Calculated properties

H-Si(100) (2×1, singly terminated dimer atoms) relative to a-SiO₂ at a surface OH coverage of 4.1 nm⁻², initial uptake of (cyclopentadienyl)trimethoxohafnium with no inhibitor, precursor at 10 Pa
functional: transition-state theory on HSE06-D3(BJ)//r²SCAN+rVV10 (no better than guessing on published processes)
remark: r2SCAN+rVV10 missed its lab check on sticking probabilities; first steps on ideal surfaces, not a film's selectivity; one patch of a glass that a learned potential made; the limits are for a further step that takes 1 s or no time; the slab has a lower form; this approach missed its lab check on selectivity
lower limit of log10 of the uptake rate on H-terminated Si over that on SiO2 (150 °C): -13.5
lower limit of log10 of the uptake rate on H-terminated Si over that on SiO2 (250 °C): -12.5
lower limit of log10 of the uptake rate on H-terminated Si over that on SiO2 (350 °C): -11.3
upper limit of log10 of the uptake rate on H-terminated Si over that on SiO2 (150 °C): -9.2
upper limit of log10 of the uptake rate on H-terminated Si over that on SiO2 (250 °C): -9.0
upper limit of log10 of the uptake rate on H-terminated Si over that on SiO2 (350 °C): -8.4